Calculated properties

- RhCl(PF3)2* → Rh(PF3)2* + Cl* on Rh(211) precovered with 11.2 B/nm², surface cell area 1.78 nm²: rev-vdW-DF2 (remark: this method missed its lab check on clean surfaces' barriers; the surface itself rearranges; a bond is so stretched that an adsorbate may be little more than its pieces; it may split as it lands; only an estimate, as no saddle converged) activation barrier from the adsorbed reactant 0.23 eV
- bare RuAl(110) surface, ordered monolayer of the sulfonic acid C6H6O3S (R-SO3H → RSO3* + ½ H2, R = phenyl), surface density 3.19 molecules per nm², 2 in each cell: r2SCAN+rVV10 on rev-vdW-DF2 geometries (remark: this kind of calculation missed its lab check; r2SCAN+rVV10's magnetism here may be an artefact; such changes were mostly too negative; a ring has leant over, and binds through its carbons) change in work function on coating -1.44 eV
- β-Ga2O3 (space group C2/m), Ag on Ga's site, charge +1, spin 1/2, on the Ga site with 6 O at a mean 2.00 Å, about C1 symmetry, nucleus: Ga with 6 O at 1.93 to 2.04 Å, 4.97 Å from the atom with the most spin: DD-PBE0 on HSE06 geometries quadrupole coupling eQVzz/h of ⁶⁹Ga 11.2 MHz, net spin on the atom (in its Voronoi cell) -0.001 electrons
- Si3N4 on the polar faces of GaN, Si atom (bonded to 4 N at 1.70 to 1.89 Å; 2.8 Å from the defect's centre; 2.2 Å into the amorphous Si3N4 from the interface at the Ga face (0001) of GaN) at an N dangling bond (backed by two Si) (charge 0; spin moment 1 μB; 3.3 Å into the amorphous Si3N4 from the interface at the Ga face (0001) of GaN) in a stack: HSE06 ΔSCF (remark: atoms' shifts narrowly missed their lab check; one small model of the interface; the mean of any spin-split line; the frozen core made Si's shifts 12% too large in test molecules) core-level Si 2p binding-energy shift (relative to the same atom without the defect) 0.03 eV
- exchange reaction SiF4(g) + BCl3(g) → SiClF3(g) + BCl2F(g): transition-state theory with Eckart tunneling on CCSD(T)//ωB97X-D3(BJ) (remark: not checked against measurements) log10 of the rate constant in cm³ molecule⁻¹ s⁻¹ (100 °C, high-pressure limit) -32.2, log10 of the rate constant in cm³ molecule⁻¹ s⁻¹ (200 °C, high-pressure limit) -28.3, log10 of the rate constant in cm³ molecule⁻¹ s⁻¹ (300 °C, high-pressure limit) -25.8, log10 of the rate constant in cm³ molecule⁻¹ s⁻¹ (400 °C, high-pressure limit) -24.0
- cubic Si (space group Fd-3m, #227), substitutional Re on the Si site at a perfect screw dislocation, Burgers vector 1/2⟨110⟩, line along ⟨110⟩, core structure: glide set, reconstructed with a double period, one defect per 15.4 Å of line: r2SCAN distance from Re to its nearest atom (in the bulk, charge -1) 2.34 Å, Löwdin charge of Re (in the bulk, charge -1) 0.06 e
- wurtzite GaN (space group P63mc, #186), boron–calcium defect pair (B_{Ga}–Ca_{Ga}), charge 0, spin 1/2, about Cs symmetry, nucleus: B with 3 N at 1.45 to 1.54 Å, part of the defect, 2.9 Å from the atom with the most spin: DD-PBE0 on HSE06 geometries isotropic ¹¹B hyperfine coupling a 0.05 MHz, axial ¹¹B hyperfine coupling b (A∥ = a + 2b) 0.59 MHz, quadrupole coupling eQVzz/h of ¹¹B 3.32 MHz, net spin on the atom (in its Voronoi cell) -0.001 electrons
- wurtzite AlN alloyed with Mg and Si at 16.7% and 16.7% of the cation sites, respectively, ε = +1% (biaxial), (0001) film, Al32Mg8Si8N48 SQS supercell, collective wurtzite-to-wurtzite inversion via the layered-hexagonal geometry: HSE06 on r2SCAN+rVV10 geometries (remark: not checked against measurements) switching barrier 364.0 meV per formula unit